DFT results

Task: estimate the ωB97M-V//ωB97X-D3(BJ) result for the gas-phase dissociation SiHMeCl2⁻ → SiHMeCl + Cl⁻ (remark: not checked against measurements; the ion is at best metastable).
Answer: reaction energy for dissociation at 0 K 1.33 eV

Task: estimate the ωB97M-V//ωB97X-D3(BJ) result for the gas-phase dissociation Ru(CO)4(thf)⁺ → Ru(CO)4 + THF⁺ (thf: tetrahydrofuran) (remark: not checked against measurements).
Answer: reaction energy for dissociation at 0 K 3.40 eV

Q: What does ωB97M-V//ωB97X-D3(BJ) give for the gas-phase dissociation TaCl3(OiPr)⁺ → TaCl2(OiPr)⁺ + Cl (remark: not checked against measurements)?
A: The reaction energy for dissociation at 0 K is 4.71 eV.

Q: What does ωB97M-V//ωB97X-D3(BJ) give for the gas-phase dissociation SH(NMe2)⁺ → SH + NMe2⁺ (remark: not checked against measurements; a ground state's spin is unsure; the ion is taken intact, though it has a lower isomer)?
A: The reaction energy for dissociation at 0 K is 3.58 eV.

Q: What does ωB97M-V//ωB97X-D3(BJ) give for the gas-phase reaction MoF(OH)⁻ → Mo(OH)⁻ + F (remark: not checked against measurements; a ground state's spin is unsure)?
A: The reaction energy for dissociation at 0 K is 5.55 eV.

Task: estimate the ωB97M-V//ωB97X-D3(BJ) result for the gas-phase dissociation Ta(NtBu)F3⁺ → TaF3⁺ + NtBu (remark: not checked against measurements).
Answer: reaction energy for dissociation at 0 K 4.86 eV

Q: What does ωB97M-V//ωB97X-D3(BJ) give for the gas-phase dissociation Mo(allyl)⁺ → Mo + allyl⁺ (remark: not checked against measurements)?
A: The reaction energy for dissociation at 0 K is 3.85 eV.

Q: What does ωB97M-V//ωB97X-D3(BJ) give for the gas-phase reaction GeS₂⁻ → GeS⁻ + S (remark: not checked against measurements)?
A: The reaction energy for dissociation at 0 K is 4.01 eV.